First-principles data

[DFT (r2SCAN)] Y2Mn17C3 [R3]: E_f = -0.1 eV atom⁻¹
[DFT (r2SCAN)] LaMg2InSi [I4mm]: E_f = -0.5 eV atom⁻¹
[DFT (r2SCAN)] Fe14AlGe [Cmmm]: E_f = -0.1 eV atom⁻¹
[DFT (r2SCAN)] Sr2In3Ga [Cm]: E_f = -0.6 eV atom⁻¹
[r2SCAN+U] Bi2NiGeO6 [R3]: E_f = -1.5 eV atom⁻¹
[r2SCAN+rVV10] Cs3AlAs2 [P2_1/c]: E_f = -0.7 eV atom⁻¹
[DFT (r2SCAN)] Mn12P5 [I4/m]: E_f = -0.4 eV atom⁻¹
[DFT (r2SCAN)] Rb2ScNp3O12 [R-3m]: E_f = -2.9 eV atom⁻¹
[DFT (r2SCAN)] Ni9PtGe2 [P4/mmm]: E_f = -0.1 eV atom⁻¹
[DFT (r2SCAN)] ScMg2Pd2 [C2/m]: E_f = -0.6 eV atom⁻¹
[r2SCAN+rVV10] RbTl2Br4 [P2/m]: E_f = -1.1 eV atom⁻¹
[r2SCAN+rVV10] BaGdCuTe2Se [Cmcm]: E_f = -1.6 eV atom⁻¹
[DFT (r2SCAN)] PdPtCuZn [F-43m]: E_f = -0.4 eV atom⁻¹
[r2SCAN+U+rVV10] RbZnMnCl5 [C2/c]: E_f = -1.7 eV atom⁻¹
[r2SCAN+rVV10] Tl2HgCl2 [Cmcm]: E_f = -0.9 eV atom⁻¹
[DFT (r2SCAN)] Ta3Ru4Sn [Pmmm]: E_f = -0.3 eV atom⁻¹
[r2SCAN+rVV10] TlHg2Cl4 [P1]: E_f = -0.9 eV atom⁻¹
[DFT (r2SCAN)] La4AuN2 [Cmcm]: E_f = -1.1 eV atom⁻¹
[DFT (r2SCAN)] Ca8Al2Ge [Immm]: E_f = -0.2 eV atom⁻¹
[r2SCAN+rVV10] Rb3KAu2Bi2 [Pm]: E_f = -0.5 eV atom⁻¹
[DFT (r2SCAN)] LaEuPd4Si4 [P4/mmm]: E_f = -0.9 eV atom⁻¹
[DFT (r2SCAN)] Ca3MgCu3 [Cmcm]: E_f = -0.1 eV atom⁻¹
[DFT (r2SCAN)] Ba2Ir2As2N [P-1]: E_f = -0.7 eV atom⁻¹
[DFT (r2SCAN)] La2Au4Ga3Sb [P-4m2]: E_f = -0.7 eV atom⁻¹
[r2SCAN+U] vanadium oxydifluoride [P2_1/c]: E_f = -2.9 eV atom⁻¹
[DFT (r2SCAN)] Y2Co2B2C [C2/m]: E_f = -0.4 eV atom⁻¹
[DFT (r2SCAN)] K4LiCu3F12 [Im-3m]: E_f = -2.5 eV atom⁻¹
[DFT (r2SCAN)] Ca2Ni2Ge [Fdd2]: E_f = -0.4 eV atom⁻¹
[DFT (r2SCAN)] Ca2UN3 [Immm]: E_f = -1.6 eV atom⁻¹
[DFT (r2SCAN)] Ni5Cu3 [R-3m]: E_f = 0.0 eV atom⁻¹
[DFT (r2SCAN)] V4Cr2Ga [R-3m]: E_f = 0.0 eV atom⁻¹
[r2SCAN+rVV10] AuInSe2 [P4_2/m]: E_f = -0.4 eV atom⁻¹